Computed values

| Formula | Space group | System | Functional | Remark | Result |
|---|---|---|---|---|---|
| orthorhombic MgCr₂O₄ (magnesium chromite) | Cmcm | neutral V_O (next to 3 Cr and 2 Mg), 42-atom cell, from the pure elements | HSE06 | not the ground state | E_f 5.44 eV |
| trigonal HfTaN₂ | P3̄m1 | - | LDA | - | theoretical band gap 0.00 eV |
| hexagonal Ca₂RuGa₃ | P6₃/mmc | (101̄0) face, 9.5 Å film | r2SCAN | - | N(E) within ~0.2 eV of EF 0.554 states/eV per atom |
| monoclinic HfSeTe | Pm | - | SevenNet-l3i5 (machine-learned potential) | doubtful: it includes the strain energy of another functional's geometry | E_form -1.08 eV atom⁻¹ |
| tetragonal ZrTiNbN₃ | I4mm | (110) face, 4.4 Å film | WC | - | N(E) within ~0.2 eV of EF 0.568 states/eV per atom |
| tetragonal ZrTa₂Fe₃ | P4/mmm | (101) face, 11.6 Å film | PBEsol | - | workfunction 4.10 eV |
| tetragonal MnN (manganese mononitride) | I4/m | - | PBEsol | - | E_form -0.41 eV atom⁻¹ |
| YbAuSb | - | (101̄0) surface slab, about 8 Å thick, with Cu for the outermost Au | r2SCAN | 4f levels left out | E_vac − E_CBM 3.97 eV |
| monoclinic CaLa₂HfO₆ | P2₁/c | (010) face, 9.0 Å film | HISS+SOC | doubtful: it includes the strain energy of another functional's geometry | surface energy per unit area 1.15 J m-2 |
| monoclinic IrRhAl₄ | C2/m | (010) face, 3.6 Å film | r2SCAN | - | average nearest-neighbor distance 2.500 Å; separation of the film's two opposite outermost atomic planes 2.238 Å; shortest interatomic distance d_min 2.492 Å |
| tetragonal TiAg₃Zn₁₂ | P4/mmm | Cd_Ag (site 1 of 2), 1 in 6 | HSE06 | - | substitution energy 0.54 eV |
| NbRhCuIn | F-43m | (110) surface, 11.1 Å film | vdW-DF3-opt2 | doubtful: it includes the strain energy of another functional's geometry | surface energy per unit area 1.88 J m-2 |
| WTa2Ru5 | Fmm2 | - | SG4 | - | theoretical band gap 0.00 eV |
| tetragonal Hf₅Fe₄Zn | P4/mmm | (101) face, 12.2 Å film | r2SCAN | - | surface energy per unit area 2.80 J m-2 |
| tetragonal TiRuRhZn | P4mm | - | PBEsol | without LO-TO splitting | ω_max(Γ) 289 1/cm |
| tetragonal La₂Rh₃GaSi₄ | P4̄m2 | neutral V_Si (site 3 of 3), 30-atom cell, from the pure elements | r2SCAN | - | E_f 2.18 eV |
| laitakarite (Bi₄Se₃) | - | Te_Se (3-fold site), 1 in 12 | LDA | - | theoretical energy gap between occupied and unoccupied states 0.000 eV |
| Ga6P3As2Sb | Pm | neutral Ga vacancy (site 1 of 6), 24-atom cell | PBEsol | doubtful: the moment doesn't fit the electron count, so bands are partly filled on this k-mesh | total spin magnetic moment of the cell 0.730 Bohr magnetons; maximum spin magnetic moment on a single atom 0.107 Bohr magnetons |
| tetragonal RhNi | I4₁/amd | neutral V_Ni, 36-atom cell | r2SCAN | - | N(E) within ~0.4 eV of EF 1.546 states/eV per atom |
| FeTeO3F | P21/c | (001) surface, 6.2 Å film | PBEsol | not the ground state | surface energy per unit area 0.85 J m-2 |
| tetragonal Y₅PtZn₄ | P4/mmm | (101) face, 3.5 Å film | PBEsol | - | surface energy per unit area 1.43 J m-2 |
| monoclinic Cd₃HgS₃Se | Cm | - | PBEsol | - | B0 58 GPa |
| chalcopyrite ZnGeAs2 | I-42d | Br substituting for As, 1 in 16 | r2SCAN+rVV10 | doubtful: it includes the strain energy of another functional's geometry | substitution energy 0.83 eV |
| monoclinic InGa₇P₇As | Cm | - | r2SCAN | - | theoretical widest gap in the density of states around EF 1.764 eV; theoretical energy gap between occupied and unoccupied states 1.764 eV |
| monoclinic Au₂Ag₃Pd₅Sn₂ | Cm | - | PBEsol | - | density 12.49 g/cc; average nearest-neighbor distance 2.787 Å; unit-cell parameter a 6.004 Å; b 9.192 Å; cell parameter along the c axis 7.314 Å; angle β between the conventional lattice vectors a and c 101.8 degrees |
| monoclinic Sc₆Au₅Ga | C2/m | neutral Nᵢ, 36-atom cell | HSE12 | - | N(E) within ~0.4 eV of EF 0.404 states/eV per atom |
| tetragonal Mg₄FeRh₅ | P4/mmm | (101) face, 12.0 Å film | HSE06 | doubtful: it includes the strain energy of another functional's geometry | surface energy per unit area 1.98 J m-2 |
| Co3Ni2Cu3 | R3m | - | EAM (force field) | - | B0 150 GPa |
| tetragonal Li₂ZnSiS₄ | I4̄ | (100) face, 8.3 Å film | PET-OMat-S (machine-learned potential) | - | surface energy per unit area 0.52 J m-2 |
| Sr2Pt3AgSn4 | P-4m2 | Ni substituting for Pt (4-fold site), 1 in 12 | r2SCAN | - | unit-cell parameter a 4.675 Å; cell parameter along the c axis 10.73 Å; avg. dopant–NN distance (4 neighbors) 2.627 Å; change in cell volume per atom -0.558 % |
| La5P4Sb | C2/m | neutral P vacancy (site 1 of 2), 30-atom cell, from the pure elements | PET-OMAD-S (machine-learned potential) | - | E_f 2.31 eV |
| LaAl3Ge2 | P63/mmc | neutral Ge vacancy, 48-atom cell | r2SCAN+rVV10 | - | N(E) within ~0.4 eV of EF 0.401 states/eV per atom |